Computed values

compound & symmetry & case & functional & result \\
\hline
Nb$_{2}$Bi$_{2}$BaO$_{9}$ & I4/mmm & conduction electrons & HSE06 + spin-orbit coupling & thermoelectric power at 900 K and a carrier density of 1e+18 cm⁻³ -682 uV/K; thermoelectric power at 900 K and a carrier density of 1e+19 cm⁻³ -484 uV/K; thermoelectric power at 900 K and a carrier density of 1e+20 cm⁻³ -290 uV/K; thermoelectric power at 900 K and a carrier density of 1e+21 cm⁻³ -111 uV/K \\
IrRuCo & Imm2 & - & r2SCAN meta-GGA & (V$_{xx}$ − V$_{yy}$)/V$_{zz}$ at the Co site 0.08; (V$_{xx}$ − V$_{yy}$)/V$_{zz}$ at the Ru site 0.20 \\
Hg$_{2}$Ca & P6/mmm & - & r2SCAN meta-GGA & V$_{zz}$ at the Hg nucleus 38.5 ×10²¹ V/m²; (V$_{xx}$ − V$_{yy}$)/V$_{zz}$ at the Hg site 0.00 \\
chalcopyrite SnCdP$_{2}$ & - & - & r2SCAN+rVV10 and r2SCAN & polaronic hole mass 0.33 m_0 \\
Hf2MnAu & P4/mmm & - & r2SCAN meta-GGA & velocity of the slowest spin waves 31 km s⁻¹ \\
IrRh$_{2}$Y$_{3}$ & P4/mmm & 193Ir Mössbauer effect & r2SCAN meta-GGA & ΔE$_{Q}$(Ir) 0.26 mm/s; V$_{zz}$ at the Ir nucleus 1.67 ×10²¹ V/m²; (V$_{xx}$ − V$_{yy}$)/V$_{zz}$ at the Ir site 0.00 \\
Mg(OH)F & Pnma & at 300 K & r2SCAN meta-GGA & lattice thermal conductivity along the a axis within a single 100 nm grain 7.2 W/mK; single-grain lattice thermal conductivity κ$_{l}$ (b axis, 100 nm grain) 16 W/mK; κ$_{L}$ along c in a single 100 nm grain 5.4 W/mK \\
Zn$_{7}$IrSr$_{2}$ & P$\bar{4}$m2 & - & r2SCAN meta-GGA & magnitude of C$_{Q}$(Ir) 91.7 MHz; frequency of the uppermost Ir NQR line 45.9 MHz \\
NaNdS$_{2}$O$_{8}$ & P$\bar{1}$ & 300 K & r2SCAN meta-GGA & heat-capacity-weighted anharmonic linewidth-to-frequency ratio in percent 3.6 \\
VNbO$_{4}$ & P2/c & - & r2SCAN + spin-orbit coupling & magneto-crystalline anisotropy energy density K$_{MCA}$ 0.039 MJ/m³; magnetic anisotropy energy (MAE) 0.016 meV per magnetic atom \\
CuGaTe2 & R3m & - & r2SCAN+rVV10 & F$_{vib}$(200 K) -9 meV atom⁻¹ \\
RuRb$_{2}$F$_{8}$ & C2/m & - & r2SCAN meta-GGA & saturation magnetic polarisation J$_{s}$ 0.053 T \\
VBa$_{2}$N$_{3}$ & Cmce & nickel on the vanadium site & r2SCAN with HSE06 band edges & E$_{CBM}$ - E(2-/3-) 0.19 eV \\
Ag4AuZn10 & C2/m & - & r2SCAN meta-GGA & V$_{zz}$ at the Au nucleus 17.9 ×10²¹ V/m²; (V$_{xx}$ − V$_{yy}$)/V$_{zz}$ at the Au site 0.22; magnitude of C$_{Q}$(Au) 237 MHz; frequency of the uppermost Au NQR line 119 MHz \\
Sc2Sb & P4/nmm & - & r2SCAN meta-GGA & spin-wave stiffness coefficient 492 meV Å²; exchange stiffness constant 1.2 pJ/m \\
PtTa$_{2}$Ti & Ama2 & - & r2SCAN meta-GGA & V$_{zz}$ at the Pt nucleus -3.15 ×10²¹ V/m²; (V$_{xx}$ − V$_{yy}$)/V$_{zz}$ at the Pt site 0.68 \\